First-principles data

With vdW-DF2, we obtain for Hf(OMe)4 adsorbed on TiN(111), with a full layer of O in the places of the next N (coverage 1.08 per nm², reacted: split into HfC3H9O3 (on O) and CH3O (on Ti), 1 Hf-O bond opened) (remark: not checked against measurements; an idealized termination; counts from the monomer, though the vapour can be largely dimers; other products may be lower) an E_ads for reactive adsorption from the gas phase (negative if exothermic) of -2.66 eV.

Calculations on the formation of neutral [Ca(OH)2(H2O)5] and H⁺ from the [Ca(OH)(H2O)6]⁺ cation in water with PBE0-D3(BJ)/SMD//B3LYP-D4 with 12 explicit outer waters (remark: the same calculation in ωB97M-V/SMD missed its lab check; the method's mean absolute error on like measurements is 2.2 log units) yield an acidity constant pK_a at 25 °C of 11.2.

With DFT (r2SCAN), we obtain for an In atom (bonded to 6 O; 3.67 Å from the defect) at an O vacancy holding one H (charge +1; as H on metal; the missing O was bonded to 2 In, 1 Ga and 1 Zn; nearest metals Ga at 1.9 Å, Zn at 2.5 Å, In at 2.7 Å, In at 3.1 Å and In at 3.6 Å) in amorphous In-Ga-Zn-O (In:Ga:Zn = 3:2:1) (remark: not checked against measurements; a learned potential made the glass; without the cell's charged background, about 0.2 eV higher per unit of positive charge; with the core hole its sign may differ) an initial-state indium 1s core-electron binding energy minus its mean value in the film without defects of -0.17 eV and an initial-state indium 1s core-electron binding energy minus that of the same atom without the defect of 0.15 eV.

Calculations on the reaction Cl(g) → Cl(surface) on rearranged form of bare C54-TiSi2(001), after adsorbing 5.1 Cl per nm² (in-plane supercell area: 1.57 nm2) with rev-vdW-DF2//r2SCAN+rVV10 (remark: not checked against measurements; a rebuilt layer, which a real surface needn't reach) yield a coverage-averaged reaction energy, 0 → this coverage of -4.09 eV.